Computed values

At the r2SCAN on r2SCAN+rVV10 geometries level, an O atom (in C9H17N2O3Zr; bonded to 2 O) of the adsorbed product of the step O-Zr(C5H5)(NMe2)2* + O3 → O-Zr(C5H5)(NMe2)(NMeCH2-OOOH)* (earlier: ZrCp(NMe2)3 binds at O-H and loses NMe2 as HNMe2) on SiO2(101) (α-cristobalite, single SiOH: 4.9 nm⁻²) (surface coverage 0.61 nm⁻²) (remark: the product may have lower forms; less sure, as electrons probably drifted into a level that the hole pulls down) shows a Q_Bader of O (final state, incl. core-hole charge) of 0.01 e and a number of electrons gained by the adsorbate on core-hole formation from Bader analysis, which overestimates the charge transfer of 0.11.